## SiHCl* → SiCl* + H* on Ni/Si-terminated NiSi(111)
harmonic transition-state theory on RPBE//rev-vdW-DF2 results
remark: the saddle is mainly another motion than the bond's breaking
log10 k$_f$(200 °C) in s⁻¹: 8.7
log10 k$_f$(300 °C) in s⁻¹: 9.4
log10 k$_f$(400 °C) in s⁻¹: 9.8
log10 of the reverse rate constant in s⁻¹ at 300 °C, per site at unit coverages: 2.8

## the reaction Mo(N(CH3)2)* + H* → Mo* + HN(CH3)2* on Si-terminated Mo3Si(110)
harmonic transition-state theory on optB88-vdW//rev-vdW-DF2 results
remark: the same calculation in rev-vdW-DF2 missed its lab check on barriers; the saddle is only one stage's, and another may be higher; DFT didn't follow the whole path
log10 k$_{fwd}$ (s⁻¹ per site, unit coverages) at 200 °C: -0.6
log10 k$_{fwd}$ (s⁻¹ per site, unit coverages) at 300 °C: 1.9
log10 k$_{fwd}$ (s⁻¹ per site, unit coverages) at 400 °C: 3.8
log10 of the reverse rate constant in s⁻¹ at 300 °C, per site at unit coverages: 4.6

## reaction Si(CH3)(N(C(CH3)(NCH(CH3)2))(CH(CH3)2))* → SiN(C(CH3)(NCH(CH3)2))(CH(CH3)2)* + CH3* on Cu(111)
harmonic transition-state theory on optB88-vdW//rev-vdW-DF2 results
remark: the same calculation in rev-vdW-DF2 missed its lab check on barriers
log10 k$_f$(200 °C) in s⁻¹: -1.0
log10 k$_f$(300 °C) in s⁻¹: 1.4
log10 k$_f$(400 °C) in s⁻¹: 3.1
log10 of the reverse rate constant in s⁻¹ at 300 °C, per site at unit coverages: 8.1

## dissociation of adsorbed Si$_2$H$_6$ into adsorbed SiH$_3$SiH$_2$ and H on Mo/Si-terminated tetragonal MoSi$_2$(110)
harmonic transition-state theory on r2SCAN+rVV10//rev-vdW-DF2 results
remark: the same calculation in rev-vdW-DF2 missed its lab check on barriers; an adsorbate has partly split; it probably has a faster way to split
log10 k$_f$(200 °C) in s⁻¹: 3.7
log10 k$_f$(300 °C) in s⁻¹: 5.4
log10 k$_f$(400 °C) in s⁻¹: 6.6
log10 of the reverse rate constant in s⁻¹ at 300 °C, per site at unit coverages: 1.7

## elementary step RuH(PF$_3$)$_4$* + * → Ru(PF$_3$)$_4$* + H* on RuAl(100) with Al termination
harmonic transition-state theory on r2SCAN+rVV10//rev-vdW-DF2 results
remark: the same calculation in rev-vdW-DF2 missed its lab check on barriers; only an estimate, as no saddle converged
log10 k$_f$(200 °C) in s⁻¹: 7.5
log10 k$_f$(300 °C) in s⁻¹: 8.4
log10 k$_f$(400 °C) in s⁻¹: 9.1
log10 of the reverse rate constant in s⁻¹ at 300 °C, per site at unit coverages: 6.5

## reaction Ru(CH2CHCHCH2)(PhEt)* → Ru(CH2CHCHCH2)* + PhEt* on Ru(0001) precovered with 0.6 PhEt per nm², 1.59 nm² cell, PhEt: ethylbenzene
harmonic transition-state theory on rev-vdW-DF2 results
remark: this method missed its lab check on clean surfaces' barriers; may be too fast, as any rise to the separated fragments isn't counted
log10 k$_f$(200 °C) in s⁻¹: 11.3
log10 k$_f$(300 °C) in s⁻¹: 11.7
log10 k$_f$(400 °C) in s⁻¹: 11.9
log10(s$_r$) at 300 °C, with s$_r$ the reactive sticking coefficient without blocking by the layer: 0.0

## CH$_3$OH* → CH$_2$OH* + H* on Mo(110) already carrying 6.2 × 10¹⁴ Br adatoms/cm², 1.12 nm² cell
harmonic transition-state theory on rev-vdW-DF2 results
remark: this method missed its lab check on clean surfaces' barriers
log10 k$_f$(200 °C) in s⁻¹: 2.9
log10 k$_f$(300 °C) in s⁻¹: 4.5
log10 k$_f$(400 °C) in s⁻¹: 5.7
log10 of the reverse rate constant in s⁻¹ at 300 °C, per site at unit coverages: 4.0

## the reaction RuH2(PF3)* → RuH2* + PF3* on Ru/Si-terminated CsCl-type RuSi(110)
harmonic transition-state theory on RPBE//rev-vdW-DF2 results
remark: no saddle was found on the path
log10 k$_f$(200 °C) in s⁻¹: 4.9
log10 k$_f$(300 °C) in s⁻¹: 6.5
log10 k$_f$(400 °C) in s⁻¹: 7.6
log10 of the reverse rate constant in s⁻¹ at 300 °C, per site at unit coverages: 8.7

## the reaction SiOC(CF3)(CHC(CF3)(O))* → hfac* + Si* on Rh(211), hfac: hexafluoroacetylacetonate
harmonic transition-state theory on RPBE//rev-vdW-DF2 results
remark: the barrier may be too low, as DFT didn't follow the whole path
log10 k$_f$(200 °C) in s⁻¹: -2.8
log10 k$_f$(300 °C) in s⁻¹: -0.2
log10 k$_f$(400 °C) in s⁻¹: 1.7
log10 of the reverse rate constant in s⁻¹ at 300 °C, per site at unit coverages: 4.8

## the reaction Si2H6* → 2 SiH3* on Si-terminated NbSi2(10-12)
harmonic transition-state theory on rev-vdW-DF2 results
remark: this method missed its lab check on barriers; it probably has a faster way to split; the saddle is mainly another motion than the bond's breaking
log10 k$_f$(200 °C) in s⁻¹: 10.1
log10 k$_f$(300 °C) in s⁻¹: 10.5
log10 k$_f$(400 °C) in s⁻¹: 10.8
log10 of the reverse rate constant in s⁻¹ at 300 °C, per site at unit coverages: 3.3
log10 of the reactive sticking coefficient at 300 °C: 0.0

## the reaction Ir(CH2CHCH)(CO)3* → Ir(CO)3* + CH2CHCH* on Si-terminated IrSi(011) (axes b < a < c)
harmonic transition-state theory on r2SCAN+rVV10//rev-vdW-DF2 results
remark: the same calculation in rev-vdW-DF2 missed its lab check on barriers; a lower path, on which other bonds change too, may exist
log10 k$_f$(200 °C) in s⁻¹: 5.9
log10 k$_f$(300 °C) in s⁻¹: 6.9
log10 k$_f$(400 °C) in s⁻¹: 7.6
log10 of the reverse rate constant in s⁻¹ at 300 °C, per site at unit coverages: -5.8

## reaction Mo(NH3)(Cp)* → Mo(Cp)* + NH3* on Mo/N-terminated β-Mo2N(001)
harmonic transition-state theory on r2SCAN+rVV10//rev-vdW-DF2 results
remark: the same calculation in rev-vdW-DF2 missed its lab check on barriers
log10 k$_f$(200 °C) in s⁻¹: 13.0
log10 k$_f$(300 °C) in s⁻¹: 13.1
log10 k$_f$(400 °C) in s⁻¹: 13.1